First-principles data

| crystal | symmetry | case | lab value | theory | remark | result |
|---|---|---|---|---|---|---|
| Ba4Ge2O | P21/m | - | - | r²SCAN | - | lattice constant a 7.909 Å; cell parameter along the b axis 7.436 Å; lattice parameter c 8.541 Å |
| 1T-niobium disulphide | P-3m1 | sulfur-site carbon (C_S), 2.78% C | - | r²SCAN+rVV10 | doubtful: the cells may differ in a second way, such as a distortion that only some of them made, so their differences needn't come from the stated change | lattice constant a 3.384 Å; lattice parameter c 5.882 Å; volume change per atom -0.089 % |
| ZrTi2InB | P2/m | Nb substituting for Zr, 1 in 6 | - | r²SCAN | - | lattice constant a 4.359 Å; cell parameter along the b axis 4.358 Å; lattice parameter c 4.565 Å; mean dopant–neighbour distance over the 2 closest atoms 2.225 Å; volume change per atom -1.117 % |
| Ti5Se4 | I4/m | Li substituting for Ti (12-fold site), 6.67% Li | - | r²SCAN | - | lattice constant a 9.622 Å; lattice parameter c 3.537 Å; mean dopant–neighbour distance over the 12 closest atoms 2.781 Å; volume change per atom -0.048 % |
| LaRu | P63/mmc | - | - | r²SCAN | - | lattice constant a 4.933 Å; lattice parameter c 4.843 Å |
| Pb₆S₅Se | P-3m1 | sulfur-site tellurium (Te_S) (site 2 of 3), 1 in 15 | - | r²SCAN | - | lattice constant a 4.275 Å; lattice parameter c 20.91 Å; mean dopant–neighbour distance over the 6 closest atoms 3.165 Å; volume change per atom 1.664 % |
| YbPd₂Si | - | film with its surfaces parallel to the (010) planes, about 10 Å thick | - | PBEsol | - | lattice constant a 5.402 Å; cell parameter along the b axis 7.274 Å; mean nearest-neighbour (NN) spacing 2.519 Å; z_max − z_min of the atomic positions 9.382 Å |
| Ga₃BP₄ | Pmm2 | - | - | r²SCAN | - | lattice constant a 3.671 Å; cell parameter along the b axis 7.392 Å; lattice parameter c 5.260 Å; mass density 4.001 g/cm³; mean nearest-neighbour (NN) spacing 2.174 Å; Ga–neighbour distance averaged over the 4 closest atoms 2.337 Å |
| Y3Sc2InN6 | Cm | Pb substituting for Y (site 2 of 3), 1 in 6 | - | r²SCAN | - | lattice constant a 17.37 Å; cell parameter along the b axis 3.353 Å; lattice parameter c 5.832 Å; mean dopant–neighbour distance over the 6 closest atoms 2.466 Å; volume change per atom 0.876 % |
| Cd₃HgSe₂Te₂ | Amm2 | tellurium-site arsenic (As_Te), 1 in 8 | - | r²SCAN | - | lattice constant a 4.438 Å; cell parameter along the b axis 8.956 Å; lattice parameter c 12.71 Å; mean dopant–neighbour distance over the 4 closest atoms 2.595 Å; volume change per atom -1.523 % |
| full-Heusler LiRhGa₂ | - | - | a = 6.007 Å (filled CaF2 type) | r²SCAN | - | lattice constant a 6.007 Å |
| ZrSeHI | R3m | - | - | r²SCAN+D3(BJ) | - | lattice constant a 3.685 Å; lattice parameter c 21.18 Å; mass density 5.963 g/cm³; mean nearest-neighbour (NN) spacing 2.472 Å; average spacing between adjacent layers 7.059 Å |
| V₃RuRh₄ | Amm2 | - | - | r²SCAN | - | lattice constant a 4.288 Å; cell parameter along the b axis 5.373 Å; lattice parameter c 9.322 Å |
| WMo₂O₆ | P4₂/mnm | - | - | r²SCAN | - | lattice constant a 4.931 Å; lattice parameter c 8.114 Å; mass density 7.943 g/cm³; mean nearest-neighbour (NN) spacing 1.961 Å; shortest interatomic contact 1.927 Å |
| chalcopyrite CdGeAs2 | I-42d | Si substituting for Ge, 1 in 8 | - | r²SCAN | - | lattice constant a 5.980 Å; lattice parameter c 11.23 Å; mean dopant–neighbour distance over the 4 closest atoms 2.372 Å; volume change per atom -0.654 % |
| Ca₂PtAu | Amm2 | platinum-site palladium (Pd_Pt), 1 in 6 | - | r²SCAN | - | lattice constant a 4.471 Å; cell parameter along the b axis 3.971 Å; lattice parameter c 10.79 Å; mean dopant–neighbour distance over the 9 closest atoms 3.028 Å; volume change per atom 0.261 % |